DFT results

Crystal; Case; Method; Remark; Result
the reaction MoHCp(CO)3* → MoH(CO)3* + (Cp)* on Mo(110) precovered with 11.4 O per nm²; 1.75 nm² cell; harmonic transition-state theory on r²SCAN+rVV10//rev-vdW-DF2; "the same calculation in rev-vdW-DF2 missed its lab check on clean surfaces' barriers; a bond is so stretched that an adsorbate may be little more than its pieces; it may split as it lands; the layer has a lower arrangement that the search missed; the barrier may be far too high, as the path may not begin at the reactant's lowest pose; the layer rearranges into a higher form than its reference, and a lower one may exist; DFT didn't follow the whole path; may be too fast, as any rise to the separated fragments isn't counted"; "log10 kf(200 °C) in s⁻¹ -33.1; log10 kf(300 °C) in s⁻¹ -25.0; log10 kf(400 °C) in s⁻¹ -19.3"
Mo(HBr)NBr3* dissociation to MoNBr3* + HBr* on β-Mo2N(001) (Mo/N termination); -; harmonic transition-state theory on rev-vdW-DF2; "this method missed its lab check on barriers; the program warned about an electronic state; no saddle was found on the path"; "log10 kf(200 °C) in s⁻¹ 10.4; log10 kf(300 °C) in s⁻¹ 11.1; log10 kf(400 °C) in s⁻¹ 11.6; log10 of the reverse rate constant in s⁻¹ at 300 °C, per site at unit coverages 9.6"
AlH(CH3)2* dissociation to AlH(CH3)* and CH3* on Al–Co-terminated CoAl(110) with an adlayer of 14.3 Al atoms nm⁻²; 0.91 nm² cell; harmonic transition-state theory on optB88-vdW//rev-vdW-DF2; "the same calculation in rev-vdW-DF2 missed its lab check on clean surfaces' barriers; it may split as it lands"; "log10 kf(200 °C) in s⁻¹ 11.2; log10 kf(300 °C) in s⁻¹ 11.5; log10 kf(400 °C) in s⁻¹ 11.7"
WOCl4(a) → WCl4(a) + O(a) on Si-terminated t-WSi2(112) predosed to a coverage of 6.4 Cl atoms/nm²; 1.24 nm² cell; harmonic transition-state theory on optB88-vdW//rev-vdW-DF2; "the same calculation in rev-vdW-DF2 missed its lab check on clean surfaces' barriers; the surface itself rearranges; the layer has a lower arrangement that the search missed; the saddle has no imaginary mode on a rigid slab; the layer rearranges into a higher form than its reference, and a lower one may exist; may include a further rebuilding of the surface; DFT didn't follow the whole path; the saddle is mainly another motion than the bond's breaking; may be too fast, as any rise to the separated fragments isn't counted"; "log10 kf(200 °C) in s⁻¹ -5.1; log10 kf(300 °C) in s⁻¹ -2.2; log10 kf(400 °C) in s⁻¹ -0.2"
dissociation of adsorbed CH3OH into CH2OH* and H* on Ru(10-15) bearing 1.2 2,4-dimethylpentadienyl per nm²; 1.69 nm² cell, dmpd: 2,4-dimethylpentadienyl; harmonic transition-state theory on RPBE//rev-vdW-DF2; -; "log10 kf(200 °C) in s⁻¹ 6.0; log10 kf(300 °C) in s⁻¹ 7.0; log10 kf(400 °C) in s⁻¹ 7.7; log10 of the reverse rate constant in s⁻¹ at 300 °C, per site at unit coverages 4.5"
elementary step cyclo[CH(SiH)CHCHCHCH]* → cyclo[CH(Si)CHCHCHCH]* + H* on tetragonal MoSi2(110) with mixed Mo/Si termination; -; harmonic transition-state theory on rev-vdW-DF2; this method missed its lab check on barriers; "log10 kf(200 °C) in s⁻¹ 7.9; log10 kf(300 °C) in s⁻¹ 9.0; log10 kf(400 °C) in s⁻¹ 9.8; log10 of the reverse rate constant in s⁻¹ at 300 °C, per site at unit coverages 10.5"
reaction Al(N(CH3)2)(Me-amd)* → Al(N(CH3)2)* + Me-amd* on Al/Cu-terminated θ-CuAl2(101); Me-amd: N,N'-dimethylacetamidinate; harmonic transition-state theory on optB88-vdW//rev-vdW-DF2; "the same calculation in rev-vdW-DF2 missed its lab check on barriers; the saddle has no imaginary mode on a rigid slab"; "log10 kf(200 °C) in s⁻¹ 0.0; log10 kf(300 °C) in s⁻¹ 1.9; log10 kf(400 °C) in s⁻¹ 3.2; log10 of the reverse rate constant in s⁻¹ at 300 °C, per site at unit coverages 7.6"
HI(ads) + O(ads) → OH(ads) + I(ads) on Co/Si-terminated CoSi2(110); -; harmonic transition-state theory on r²SCAN+rVV10//rev-vdW-DF2; "the same calculation in rev-vdW-DF2 missed its lab check on barriers; a lower minimum lies just before the saddle"; "log10 k_fwd (s⁻¹ per site, unit coverages) at 200 °C 13.0; log10 k_fwd (s⁻¹ per site, unit coverages) at 300 °C 13.1; log10 k_fwd (s⁻¹ per site, unit coverages) at 400 °C 13.0"
dissociation of adsorbed N2 into 2 N adatoms on the Si-terminated Mo5Si3(110) surface; -; harmonic transition-state theory on optB88-vdW//rev-vdW-DF2; the same calculation in rev-vdW-DF2 missed its lab check on barriers; "log10 kf(200 °C) in s⁻¹ -1.6; log10 kf(300 °C) in s⁻¹ 0.8; log10 kf(400 °C) in s⁻¹ 2.5; log10 of the reverse rate constant in s⁻¹ at 300 °C, per site at unit coverages -10.9; log₁₀ of the surface reaction probability per collision from the gas phase at 300 °C -10.8"
NiI_ads → Ni_ads + I_ads on Ni2Al3(10-11), Al-terminated; -; harmonic transition-state theory on r²SCAN+rVV10//rev-vdW-DF2; the same calculation in rev-vdW-DF2 missed its lab check on barriers; "log10 kf(200 °C) in s⁻¹ 6.4; log10 kf(300 °C) in s⁻¹ 7.4; log10 kf(400 °C) in s⁻¹ 8.2; log10 of the reverse rate constant in s⁻¹ at 300 °C, per site at unit coverages 10.9"
surface step BH2OC(CH3)(CHC(CH3)(O))* → BHOC(CH3)(CHC(CH3)(O))* + H* on the Rh(100) surface; -; harmonic transition-state theory on r²SCAN+rVV10//rev-vdW-DF2; "the same calculation in rev-vdW-DF2 missed its lab check on barriers; a lower, chelated state may have been missed"; "log10 kf(200 °C) in s⁻¹ 11.3; log10 kf(300 °C) in s⁻¹ 11.6; log10 kf(400 °C) in s⁻¹ 11.8"
reaction Ti(CH3)2(Cp)* → Ti(CH3)2* + (Cp)* on Si-terminated TiSi(210) (axes b < c < a); -; harmonic transition-state theory on rev-vdW-DF2; "this method missed its lab check on barriers; DFT didn't follow the whole path"; "log10 kf(200 °C) in s⁻¹ 1.0; log10 kf(300 °C) in s⁻¹ 3.4; log10 kf(400 °C) in s⁻¹ 5.0; log10 of the reverse rate constant in s⁻¹ at 300 °C, per site at unit coverages 6.1"